According to DFT (PBEsol), the band of the rock of CH3 bonded to Si (mixed with the wag of SiH2 bonded to C and Si; Si-C stretch of CH3 bonded to Si; the lower in wavenumber of 2 such; one mode per cell) at the reacting site after the step SiH3CH3(g) → SiH2CH3* + H* (at two bonded surface atoms (bare Si and bare Si)) on otherwise H-covered Si(110) (1.3 nm² cell) (remark: the product may have lower forms) has an ω_harm of 641 cm^-1.
According to r²SCAN+rVV10, the band of the scissor of SiH2 bonded to two O (one mode per cell) at the reacting site after the step O-H* + O-SiH3* → (O)2SiH2* + H2 (earlier: SiH3(NiPr2) binds at O-H and loses NiPr2 as HNiPr2) on amorphous SiO2 with a surface OH density of 4.1 nm⁻² (slab model with a cell area of 1.5 nm²) (remark: such values missed their lab check in r2SCAN+rVV10; one small patch, and a learned potential made the glass; the product may have lower forms) has an ω_harm of 997 cm^-1.